crystal, system, theory, remark, "Et − Ev (-2/-3), 4H-SiC [eV]"
Si vacancy near the SiO2/4H-SiC(1-100) interface, "0.2 Å into the 4H-SiC from interface 2, at a site bonded to 3 C + 1 O", HISS, one site in one model; the same calculation in HSE06 missed its lab check, 3.61